First-principles data

At the r2SCAN level, WTlCsO₄ in P1̄ shows an enthalpy of formation of -2.1 eV/atom.
When SnF2 (monoclinic, C2/c) is measured, the formation enthalpy is -649 kJ/mol, or -2.24 eV/atom. According to r2SCAN, tin(II) fluoride (SnF₂) in P4̄2₁m has an enthalpy of formation of -2.4 eV/atom.
According to r2SCAN, Sr₃B₂N₄ in Pm3̄m has an enthalpy of formation of -1.3 eV/atom.
At the r2SCAN+rVV10 level, MoGaO₄ in C2/m shows an enthalpy of formation of -2.1 eV/atom.
At the r2SCAN+rVV10 level, Tl4Te3 in I-43d shows an enthalpy of formation of -0.3 eV/atom.
According to r2SCAN, Cu₆HfY₅Si₆ in P3̄1m has an enthalpy of formation of -0.7 eV/atom.
According to r2SCAN+rVV10, AuKPo₂ in P4/mbm has an enthalpy of formation of -0.4 eV/atom.
According to HSE06, Nb₃As₂Se₅ in I4̄3m has an enthalpy of formation of -0.8 eV/atom.
According to r2SCAN, Ta3Ga in Pm-3n has an enthalpy of formation of -0.1 eV/atom.
According to r2SCAN, YHg2Tl in P4/mmm has an enthalpy of formation of -0.4 eV/atom.
According to r2SCAN+rVV10, La2AgN2I2 in I4/mmm has an enthalpy of formation of -1.1 eV/atom.
At the r2SCAN level, TiYGeH in I4/mmm shows an enthalpy of formation of -0.8 eV/atom.